Simulation summary

crystal & space group & case & theory & remark & result \\
\hline
As₄Ga₇P₃ & Imm2 & neutral phosphorus-on-arsenic antisite defect (P_As) (site 1 of 4), 28-atom cell, from the pure elements & r2SCAN+D4 & doubtful: it includes the strain energy of another functional's geometry & energy of formation -0.12 eV \\
Au₂CoCuIn₂ & C2/m & - & vdW-DF-cx & doubtful: it includes the strain energy of another functional's geometry & E_mix (ref. CuAuIn and CoAuIn, both Imma) -34.37 meV/atom \\
SrCuNiF6 & C2 & (100) surface, 10.8 Å film & DFT-r2SCAN & - & net magnetization 0.33 Bohr magnetons per atom \\
Ir₂Ti & Cmmm & (100) surface, 3.8 Å film & DFT-r2SCAN & - & surface energy 3.11 J/m2 \\